DFT results

orthorhombic CaInGa$_6$ (space group Pmm2, #25) was studied in r2SCAN, where its unscreened plasma energy of free electrons equals 5.59 eV, its least unscreened plasma energy over polarisations equals 4.13 eV, its lowest plasmon equals 12.92 eV, its plasmonic quality −ε1/ε2 at 633 nm equals 0.65, its sunlight absorbed by an opaque piece equals 24 % and its daylight through a 10 nm film equals 12 %. tetragonal CaLa$_2$Au$_2$ (space group P4/mbm, #127) was studied in r2SCAN, where its quadrupole coupling size (La) equals 15.2 MHz and its highest NQR line (La) equals 3.09 MHz. monoclinic La(CN$_2$)F (space group P2$_1$/m, #11) was studied in r2SCAN, where its distance to the next valence band equals 0.10 eV. Within r2SCAN+U, monoclinic Bi$_3$NiMn$_2$O$_9$ (space group C2/c, #15) is found to have a mean Bader charge (Bi) of 1.97 e, a mean Bader charge (Ni) of 1.35 e, a mean Bader charge (Mn) of 1.89 e and a mean Bader charge (O) of -1.23 e. Within r2SCAN, orthorhombic BaRhAs$_2$ (space group Cmcm, #63) is found to have a mean Bader basin volume (Ba) of 25.1 Å³, a mean Bader basin volume (Rh) of 19.2 Å³ and a mean Bader basin volume (As) of 23.6 Å³. monoclinic CrP$_3$O$_9$ (space group P2$_1$/c, #14) was studied in HSE06, where its sizes of the largest moments within atomic spheres (Cr) equals 2.45 μB. Within r2SCAN+rVV10, rhombohedral C$_{12}$H$_{25}$Cl$_3$CuN$_4$ (space group R3, #146) is found to have a formation energy of -0.21 eV/atom. Within r2SCAN, tetragonal TiIrPt$_2$ (space group P4/mmm, #123) is found to have a plasma frequency of 4.61 eV, a rms Fermi velocity of 4.50 ×10⁵ m/s, a resistivity times mean free path of 11.3 ×10⁻¹⁶ Ω m², a lowest plasma frequency of 4.36 eV, a highest plasma frequency of 5.08 eV and a resistivity times mean free path along best axis of 9.27 ×10⁻¹⁶ Ω m². orthorhombic Y$_6$MgAl$_5$ (space group Cmmm, #65) was studied in r2SCAN, where its states at the Fermi level per eV per atom of its element (Y 4d) equals 0.53 and its states at the Fermi level per eV per atom of its element (Al 3p) equals 0.14. Within r2SCAN, Ta3W2Fe (space group P4/mmm) is found to have a shear modulus of 87.6 GPa, a Young's modulus of 234 GPa, a Poisson ratio of 0.34, a density of 16.6 g/cm³, a hydrostatic bulk modulus of 237 GPa and a universal anisotropy index of 0.17. Within r2SCAN, orthorhombic Fe$_5$Co$_6$Ge (space group Immm, #71) is found to have a states at the Fermi level of 0.26 per eV per atom. Within r2SCAN, rhombohedral Cs$_2$MgZnF$_6$ (space group R$\bar{3}$m, #166) is found to have a volume of 15.9 Å³/atom. cubic TaMn$_2$ (space group Fd$\bar{3}$m, #227) was studied in r2SCAN, where its mean Bader charge (Ta) equals 0.71 e and its mean Bader charge (Mn) equals -0.36 e. orthorhombic AgGa$_3$Al (space group Pmma, #51) was studied in r2SCAN, where its states at the Fermi level per eV per atom of its element (Ag 4d) equals 0.051, its states at the Fermi level per eV per atom of its element (Ga 4s) equals 0.085, its states at the Fermi level per eV per atom of its element (Ga 4p) equals 0.28 and its states at the Fermi level per eV per atom of its element (Al 3p) equals 0.18. Within r2SCAN, tetragonal Ca$_2$Ni$_4$AlSn$_3$ (space group P$\bar{4}$m2, #115) is found to have a volume of 18.9 Å³/atom. Within r2SCAN, CaMnP₂ (space group Pnma) is found to have a states at the Fermi level per eV per atom of its element (Ca 3d) of 0.065, a states at the Fermi level per eV per atom of its element (Mn 3d) of 0.015 and a states at the Fermi level per eV per atom of its element (P 3p) of 0.050.